[DD-PBE0 on HSE06 geometries] wurtzite gallium(III) nitride, Ga_{N}, charge -1, spin 1/2, about Cs symmetry, nucleus: Ga with 3 N at 1.93 to 1.96 Å and 1 Ga at 2.26 Å, 2.26 Å from the atom with the most spin (remark: the isotropic part lacks core polarization): ⁶⁹Ga isotropic hyperfine coupling = 655 MHz, ⁶⁹Ga anisotropic hyperfine parameter b (A∥ = a + 2b) = 59.6 MHz
[PBEsol on HSE06 geometries] beta-gallium(III) oxide (C2/m, no. 12), Al_{Ga}-O_{i} complex, charge -1, spin 1/2, on the Ga site with 6 O at a mean 2.00 Å, about C1 symmetry, nucleus: Ga with 5 O at 1.87 to 2.00 Å, 2.0 Å from the atom with the most spin (remark: this charge is never the stable one; the isotropic part lacks core polarization): ⁶⁹Ga isotropic hyperfine coupling = -64.6 MHz, ⁶⁹Ga anisotropic hyperfine parameter b (A∥ = a + 2b) = -0.77 MHz